According to HSE, Cu2ZnSiS4 (Pc) (+2.4% biaxial strain in the (100) plane, other dimensions held) has a calculated band gap of 2.83 eV. In experiments on unstrained Cu2ZnSiS4 (phase not stated), the optical gap is 3.25 eV (300 K, unpolarized, absorption).